Simulation summary

Within LDA, S1 Se1 W1 in R3m (+1% (0001) biaxial strain) is found to have an elastic strain energy of 2.962 meV/atom and an average in-plane stress (tensile positive) of 2.692 GPa.
Hf2 Nb1 S12 V5 in P1 (biaxially strained by +3.6% in the (001) plane, cell otherwise fixed) was studied in PBEsol, where its elastic strain energy equals 22.03 meV/atom and its average in-plane stress (tensile positive) equals 4.671 GPa.
germanium (Ge) in P4$_{3}$2$_{1}$2 (+3% (001) biaxial strain) was studied in PBEsol, where its elastic strain energy equals 16.67 meV/atom and its average in-plane stress (tensile positive) equals 4.129 GPa.
Ruddlesden-Popper Sr2TiO4 in I4/mmm (+2.4% shear strain between [110] and [001]) was studied in r2SCAN, where its elastic strain energy equals 1.782 meV/atom and its σ$_{shear}$ equals 1.750 GPa.
Within rVV10, Al3 Ga3 S3 Se2 Te1 in P31m (-1% (0001) biaxial strain) is found to have an elastic strain energy of 1.689 meV/atom and an average in-plane stress (tensile positive) of -1.098 GPa.
Within r²SCAN-L, half-Heusler TiCoSb in F-43m (-3% uniaxial strain along [110], other dimensions held) is found to have an elastic strain energy of 13.51 meV/atom and a uniaxial stress σ (positive in tension) of -8.145 GPa.
Within PET-MAD-S 1.6 (machine-learned potential), Li2Hg2PSb in R3m (-0.5% uniaxial strain along [1-100]) is found to have an elastic strain energy of 0.043 meV/atom and a uniaxial stress σ (positive in tension) of -0.210 GPa.
Within LDA, Ge2SeTe in R3m (+1.5% uniaxial strain along [1-100]) is found to have an elastic strain energy of 1.048 meV/atom and a uniaxial stress σ (positive in tension) of 0.924 GPa.